DFT results

Formula & System & Functional & Remark & Result \\
\hline
dissociation step Mo(NH$_{3}$)Cl$_{2}$(ad) → MoCl$_{2}$(ad) + NH$_{3}$(ad) on β-Mo$_{2}$N(001) with mixed Mo/N termination & - & harmonic transition-state theory on r²SCAN+rVV10//rev-vdW-DF2 & the same calculation in rev-vdW-DF2 missed its lab check on barriers & log10 k$_{fwd}$ (s⁻¹) at 200 °C 4.0; log10 k$_{fwd}$ (s⁻¹) at 300 °C 5.7; log10 k$_{fwd}$ (s⁻¹) at 400 °C 6.9 \\
surface step TiCl(ads) → Ti(ads) + Cl(ads) on C54-phase TiSi$_{2}$(111) with Si termination & - & harmonic transition-state theory on RPBE//rev-vdW-DF2 & - & log10 k$_{fwd}$ (s⁻¹) at 200 °C -2.5; log10 k$_{fwd}$ (s⁻¹) at 300 °C 0.0; log10 k$_{fwd}$ (s⁻¹) at 400 °C 1.9; log10 k$_{b}$ (s⁻¹ per site, unit coverages) at 300 °C 11.3 \\
reaction (Cp)* → cyclo[CCHCHCHCH]* + H* on Al-terminated θ-CuAl2(001) & - & harmonic transition-state theory on r²SCAN+rVV10//rev-vdW-DF2 & the same calculation in rev-vdW-DF2 missed its lab check on barriers; a much lower path may exist & log10 k$_{fwd}$ (s⁻¹) at 200 °C 0.6; log10 k$_{fwd}$ (s⁻¹) at 300 °C 2.6; log10 k$_{fwd}$ (s⁻¹) at 400 °C 4.0; log10 k$_{b}$ (s⁻¹ per site, unit coverages) at 300 °C 1.1 \\
reaction CH$_{3}$NCH* → CH$_{2}$NCH* + H* on Ru/Si-terminated CsCl-type RuSi(110) & - & harmonic transition-state theory on optB88-vdW//rev-vdW-DF2 & the same calculation in rev-vdW-DF2 missed its lab check on barriers & log10 k$_{fwd}$ (s⁻¹) at 200 °C -1.2; log10 k$_{fwd}$ (s⁻¹) at 300 °C 1.1; log10 k$_{fwd}$ (s⁻¹) at 400 °C 2.6; log10 k$_{b}$ (s⁻¹ per site, unit coverages) at 300 °C 6.7 \\
reaction IrCp(CO)2* → Ir(cyclo[CCHCHCHCH])(CO)2* + H* on Ir(211) & - & harmonic transition-state theory on r²SCAN+rVV10//rev-vdW-DF2 & the same calculation in rev-vdW-DF2 missed its lab check on barriers; a pose with a barely broken bond is lower; it probably has a faster way to split & log10 k$_{fwd}$ (s⁻¹) at 200 °C 7.6; log10 k$_{fwd}$ (s⁻¹) at 300 °C 8.8; log10 k$_{fwd}$ (s⁻¹) at 400 °C 9.6 \\
reaction HiPr-amd* → iPr-amd* + H* on Si-terminated CoSi2(111) & HiPr-amd: N,N'-diisopropylacetamidine, iPr-amd: N,N'-diisopropylacetamidinate & harmonic transition-state theory on RPBE//rev-vdW-DF2 & the barrier may be too low, as DFT didn't follow the whole path & log10 k$_{fwd}$ (s⁻¹) at 200 °C 4.2; log10 k$_{fwd}$ (s⁻¹) at 300 °C 5.7; log10 k$_{fwd}$ (s⁻¹) at 400 °C 6.8; log10 k$_{b}$ (s⁻¹ per site, unit coverages) at 300 °C 8.7; log10 of the reactive uptake coefficient per gas-surface collision at T = 300 °C -13.6 \\
dissociation of Ta(NH$_{3}$)Br$_{3}$* into Ta(NH$_{3}$)Br$_{2}$* and Br* on N-terminated ε-TaN(10$\bar{1}$1) & - & harmonic transition-state theory on optB88-vdW//rev-vdW-DF2 & the same calculation in rev-vdW-DF2 missed its lab check on barriers & log10 k$_{fwd}$ (s⁻¹) at 200 °C 11.4; log10 k$_{fwd}$ (s⁻¹) at 300 °C 11.7; log10 k$_{fwd}$ (s⁻¹) at 400 °C 11.9; log10 k$_{b}$ (s⁻¹ per site, unit coverages) at 300 °C 6.9 \\
CH$_{2}$NH(ads) → CHNH(ads) + H(ads) on Ti$_{5}$Si$_{3}$(0001) with mixed Si/Ti termination & - & harmonic transition-state theory on optB88-vdW//rev-vdW-DF2 & the same calculation in rev-vdW-DF2 missed its lab check on barriers; the program warned about an electronic state & log10 k$_{fwd}$ (s⁻¹) at 200 °C 9.2; log10 k$_{fwd}$ (s⁻¹) at 300 °C 9.9; log10 k$_{fwd}$ (s⁻¹) at 400 °C 10.4; log10 k$_{b}$ (s⁻¹ per site, unit coverages) at 300 °C -3.9; log10 of the reactive uptake coefficient per gas-surface collision at T = 300 °C 0.0 \\
decomposition of TiNBr* to TiN* and Br* on the N/Ti-terminated (100) surface of TiN & - & harmonic transition-state theory on r²SCAN+rVV10//rev-vdW-DF2 & the same calculation in rev-vdW-DF2 missed its lab check on barriers & log10 k$_{fwd}$ (s⁻¹) at 200 °C -0.8; log10 k$_{fwd}$ (s⁻¹) at 300 °C 1.5; log10 k$_{fwd}$ (s⁻¹) at 400 °C 3.1; log10 k$_{b}$ (s⁻¹ per site, unit coverages) at 300 °C 11.8 \\
the reaction hfac* → CF3C(O)CC(CF3)O* + H* on Rh(111) & hfac: hexafluoroacetylacetonate & harmonic transition-state theory on optB88-vdW//rev-vdW-DF2 & the same calculation in rev-vdW-DF2 missed its lab check on barriers & log10 k$_{fwd}$ (s⁻¹) at 200 °C 5.0; log10 k$_{fwd}$ (s⁻¹) at 300 °C 6.5; log10 k$_{fwd}$ (s⁻¹) at 400 °C 7.6; log10 k$_{b}$ (s⁻¹ per site, unit coverages) at 300 °C 6.9 \\
the reaction CH2CHCCH* → CHCHCCH* + H* on Ru(10-15) & - & harmonic transition-state theory on RPBE//rev-vdW-DF2 & - & log10 k$_{fwd}$ (s⁻¹) at 200 °C 8.3; log10 k$_{fwd}$ (s⁻¹) at 300 °C 9.1; log10 k$_{fwd}$ (s⁻¹) at 400 °C 9.7; log10 k$_{b}$ (s⁻¹ per site, unit coverages) at 300 °C 7.5; log10 of the reactive uptake coefficient per gas-surface collision at T = 300 °C 0.0 \\
CH$_{3}$NC* → CH$_{2}$NC* + H* step on the Ni-terminated δ-Ni$_{2}$Si(100) slab (axes b < a < c) & - & harmonic transition-state theory on RPBE//rev-vdW-DF2 & - & log10 k$_{fwd}$ (s⁻¹) at 200 °C 2.2; log10 k$_{fwd}$ (s⁻¹) at 300 °C 4.0; log10 k$_{fwd}$ (s⁻¹) at 400 °C 5.3; log10 k$_{b}$ (s⁻¹ per site, unit coverages) at 300 °C 9.0 \\
the reaction CH2C* → CHC* + H* on W(110) & - & harmonic transition-state theory on RPBE//rev-vdW-DF2 & - & log10 k$_{fwd}$ (s⁻¹) at 200 °C 10.9; log10 k$_{fwd}$ (s⁻¹) at 300 °C 11.2; log10 k$_{fwd}$ (s⁻¹) at 400 °C 11.4; log10 k$_{b}$ (s⁻¹ per site, unit coverages) at 300 °C 1.2 \\
dissociation of adsorbed CHOH into COH* and H* on Si-terminated Mo$_{5}$Si$_{3}$(110) & - & harmonic transition-state theory on rev-vdW-DF2 & this method missed its lab check on barriers & log10 k$_{fwd}$ (s⁻¹) at 200 °C 10.1; log10 k$_{fwd}$ (s⁻¹) at 300 °C 10.8; log10 k$_{fwd}$ (s⁻¹) at 400 °C 11.3; log10 k$_{b}$ (s⁻¹ per site, unit coverages) at 300 °C 4.7 \\
the reaction CH3F* → CH3* + F* on Si-terminated tetragonal WSi2(112) & - & harmonic transition-state theory on r²SCAN+rVV10//rev-vdW-DF2 & the same calculation in rev-vdW-DF2 missed its lab check on barriers & log10 k$_{fwd}$ (s⁻¹) at 200 °C 8.0; log10 k$_{fwd}$ (s⁻¹) at 300 °C 8.7; log10 k$_{fwd}$ (s⁻¹) at 400 °C 9.2; log10 k$_{b}$ (s⁻¹ per site, unit coverages) at 300 °C -20.0; log10 of the reactive uptake coefficient per gas-surface collision at T = 300 °C -3.6 \\
the reaction Ti(CH3NCH2)* → Ti* + CH3NCH2* on Al-terminated γ-TiAl(110) & - & harmonic transition-state theory on rev-vdW-DF2 & this method missed its lab check on barriers; the surface itself rearranges; a much lower path may exist & log10 k$_{fwd}$ (s⁻¹) at 200 °C -5.1; log10 k$_{fwd}$ (s⁻¹) at 300 °C -2.0; log10 k$_{fwd}$ (s⁻¹) at 400 °C 0.2; log10 k$_{b}$ (s⁻¹ per site, unit coverages) at 300 °C 7.4 \\
the reaction NH3* + I* → NH2* + HI* on Al/Rh-terminated RhAl(110) & - & harmonic transition-state theory on r²SCAN+rVV10//rev-vdW-DF2 & the same calculation in rev-vdW-DF2 missed its lab check on barriers & log10 of the forward rate coefficient in s⁻¹ per surface site at 200 °C, for unit coverages of the reactants -6.7; log10 of the forward rate coefficient in s⁻¹ per surface site at 300 °C, for unit coverages of the reactants -3.5; log10 of the forward rate coefficient in s⁻¹ per surface site at 400 °C, for unit coverages of the reactants -1.2; log10 k$_{b}$ (s⁻¹ per site, unit coverages) at 300 °C 12.0 \\
surface reaction CH$_{3}$C(N)NC(CH$_{2}$)CH$_{2}$O* + O* ⟶ CH$_{3}$C(N)NC(CH$_{2}$)CHO* + OH* on the Cu(111) slab & - & harmonic transition-state theory on RPBE//rev-vdW-DF2 & - & log10 of the forward rate coefficient in s⁻¹ per surface site at 200 °C, for unit coverages of the reactants 2.6; log10 of the forward rate coefficient in s⁻¹ per surface site at 300 °C, for unit coverages of the reactants 4.4; log10 of the forward rate coefficient in s⁻¹ per surface site at 400 °C, for unit coverages of the reactants 5.7; log10 k$_{b}$ (s⁻¹ per site, unit coverages) at 300 °C 2.9 \\
surface reaction MoO$_{2}$Br$_{2}$* + H* ⟶ MoO$_{2}$Br* + HBr* on the Mo(111) slab & - & harmonic transition-state theory on r²SCAN+rVV10//rev-vdW-DF2 & the same calculation in rev-vdW-DF2 missed its lab check on barriers; probably too high; no saddle, and the path may rise further & log10 of the forward rate coefficient in s⁻¹ per surface site at 200 °C, for unit coverages of the reactants -11.8; log10 of the forward rate coefficient in s⁻¹ per surface site at 300 °C, for unit coverages of the reactants -7.1; log10 of the forward rate coefficient in s⁻¹ per surface site at 400 °C, for unit coverages of the reactants -3.8; log10 k$_{b}$ (s⁻¹ per site, unit coverages) at 300 °C 10.8 \\
the reaction SiH3SiH2SiH2* → SiH2SiH2* + SiH3* on Si-terminated hexagonal MoSi2(10-11) & - & harmonic transition-state theory on RPBE//rev-vdW-DF2 & a bond is so stretched that an adsorbate may be little more than its pieces; only an estimate, as no saddle converged; further bonds break past the saddle & log10 k$_{fwd}$ (s⁻¹) at 200 °C 2.7; log10 k$_{fwd}$ (s⁻¹) at 300 °C 4.5; log10 k$_{fwd}$ (s⁻¹) at 400 °C 5.7 \\
the reaction CH3C(CH3)OH* → CH3C(CH3)O* + H* on Co(0001) & - & harmonic transition-state theory on RPBE//rev-vdW-DF2 & - & log10 k$_{fwd}$ (s⁻¹) at 200 °C 6.9; log10 k$_{fwd}$ (s⁻¹) at 300 °C 8.0; log10 k$_{fwd}$ (s⁻¹) at 400 °C 8.8; log10 k$_{b}$ (s⁻¹ per site, unit coverages) at 300 °C 1.0 \\
reaction CHC* → CH* + C* on Co/Si-terminated CoSi(100) precovered with 12.8 Si per nm² & simulation cell of 1.17 nm² in the surface plane & harmonic transition-state theory on rev-vdW-DF2 & this method missed its lab check on clean surfaces' barriers; the barrier may be too high, as the path starts above the reactants' lowest state & log10 k$_{fwd}$ (s⁻¹) at 200 °C -0.3; log10 k$_{fwd}$ (s⁻¹) at 300 °C 2.1; log10 k$_{fwd}$ (s⁻¹) at 400 °C 3.8 \\
decomposition of the HI adsorbate to H and I adatoms on silicon-terminated Mo$_{3}$Si(110) & - & harmonic transition-state theory on rev-vdW-DF2 & this method missed its lab check on barriers & log10 k$_{fwd}$ (s⁻¹) at 200 °C 12.2; log10 k$_{fwd}$ (s⁻¹) at 300 °C 12.3; log10 k$_{fwd}$ (s⁻¹) at 400 °C 12.4; log10 k$_{b}$ (s⁻¹ per site, unit coverages) at 300 °C 4.5; log10 of the reactive uptake coefficient per gas-surface collision at T = 300 °C 0.0 \\
reaction Sc(CH3NC(CH3)NCH2)* → Sc* + CH3NC(CH3)NCH2* on Sc/Si-terminated ScSi(010) (axes c < a < b) & - & harmonic transition-state theory on optB88-vdW//rev-vdW-DF2 & the same calculation in rev-vdW-DF2 missed its lab check on barriers; the program warned about an electronic state & log10 k$_{fwd}$ (s⁻¹) at 200 °C -4.3; log10 k$_{fwd}$ (s⁻¹) at 300 °C -1.4; log10 k$_{fwd}$ (s⁻¹) at 400 °C 0.7; log10 k$_{b}$ (s⁻¹ per site, unit coverages) at 300 °C 9.7 \\